* W2C (P-31m), O bound to the C vacancy, most favorable of the nonequivalent C sites, O surrounded by 4 W and 2 C atoms: r²SCAN+rVV10 on rescaled r²SCAN geometries (remark: not checked against measurements; includes the vacancy's move to another kind of site) binding energy of interstitial oxygen to the vacancy excluding ZPE (positive for attraction) 0.71 eV, Eb(O–vacancy) for interstitial O (positive = bound, incl. r²SCAN ZPE) 0.70 eV
* V2AlC (P63/mmc), O bound to the C vacancy, O at a site neighboring 6 V: RPBE on rescaled r²SCAN geometries (remark: not checked against measurements) binding energy of interstitial oxygen to the vacancy excluding ZPE (positive for attraction) 1.15 eV, Eb(O–vacancy) for interstitial O (positive = bound, incl. r²SCAN ZPE) 1.15 eV
* NiSi (Pnma), O trapped at a vacancy of Si, O next to 1 Si and 3 Ni: r²SCAN (remark: not checked against measurements) binding energy of interstitial oxygen to the vacancy excluding ZPE (positive for attraction) 1.09 eV, ZPE-corrected binding energy of interstitial oxygen to the vacancy (positive for attraction) 1.11 eV
* VC (Fm-3m), O trapped at a vacancy of C, O next to 6 V: r²SCAN (remark: not checked against measurements; run without spin, though r2SCAN would give the crystal moments) binding energy of interstitial oxygen to the vacancy excluding ZPE (positive for attraction) 3.07 eV, ZPE-corrected binding energy of interstitial oxygen to the vacancy (positive for attraction) 3.07 eV